Calculated properties

Calculations on Ba2Sr3CaSi2O10 (space group Cmcm) with DFT-HSE06 yield a magnetic moment of 0.00 μB/atom.

Calculations on CsCdInS3 (space group C2/c) with r²SCAN+rVV10 yield a magnetic moment of 0.00 μB/atom.

Calculations on Sc6B8NF (space group P3m1) with DFT-PBEsol yield a magnetic moment of 0.00 μB/atom.

Calculations on Ca3Ga2Hf2SiO12 (space group I41/acd) with DFT-r2SCAN yield a magnetic moment of 0.00 μB/atom.